Task: estimate the DFT (PBEsol) result for H migration by the interstitial mechanism in monoclinic HfO2 (P21/c) (path: the lowest for long-range travel within one plane, charge +1) (remark: a rival form or path lies close; not checked against measurements).
Answer: activation volume for migration (positive when the barrier increases with pressure) 1.2 Å3, strain derivative of the migration barrier for biaxial strain in the (001) plane (tensile positive) -6 meV/% and strain derivative of the migration barrier for uniaxial stress along [100] (tensile strain positive) 7 meV/%

Q: What does RPBE give for V migration by the vacancy mechanism in Cu (Fm-3m) (path: the lowest for long-range travel, on Cu's site, paired with a vacancy of Cu) (remark: the same calculation in PBEsol missed its lab check)?
A: The activation volume for migration (positive when the barrier increases with pressure) is 1.8 Å3, the rate of change of the diffusion barrier with equibiaxial tensile strain in the (111) plane, lowest value over orientations is -23 meV/%, the maximum ∂Em/∂ε_biax over orientations, (111) plane, tensile strain positive is -15 meV/%, the lower limit over orientations of the slope of hopping barrier versus tensile strain, uniaxial loading along [100] is -56 meV/% and the maximum strain derivative of the migration barrier over orientations, uniaxial stress along [100] (tensile strain positive) is 31 meV/%.

Q: What does DFT (r2SCAN) give for diffusion of interstitial H in gallium mononitride (GaN) (path: the lowest for long-range travel within one plane, charge +1) (remark: a rival form or path lies close; not checked against measurements)?
A: The activation volume for migration (positive when the barrier increases with pressure) is -4.3 Å3, the strain derivative of the migration barrier for biaxial strain in the (001) plane (tensile positive) is 87 meV/%, the lower limit over orientations of the slope of hopping barrier versus tensile strain, uniaxial loading along [100] is -6 meV/% and the maximum strain derivative of the migration barrier over orientations, uniaxial stress along [100] (tensile strain positive) is 100 meV/%.